Computed values

r2SCAN gives Zn$_3$Pd$_2$Sc$_3$ (space group P$\bar{6}$2m, No. 189) a bulk modulus of 93 GPa.
r²SCAN+rVV10 gives RhSe$_4$ (space group P2$_1$/c, No. 14) a bulk modulus of 39 GPa.
r2SCAN gives AlMnCrNb (space group F$\bar{4}$3m, No. 216) a bulk modulus of 175 GPa.
r2SCAN predicts that Sc2CuSi (space group P21/m) has a bulk modulus of 96 GPa.
r2SCAN predicts that Fe$_3$VTa$_2$ (space group P6$_3$/mmc, No. 194) has a bulk modulus of 205 GPa.
r²SCAN+rVV10 gives LaSe$_2$ (space group P2$_1$/c, No. 14) a bulk modulus of 68 GPa.
r²SCAN+rVV10 gives Hg$_3$Tl$_2$S$_4$ (space group C2/c, No. 15) a bulk modulus of 28 GPa.
r2SCAN gives AgZrTeO6 (space group C2/c) a bulk modulus of 77 GPa.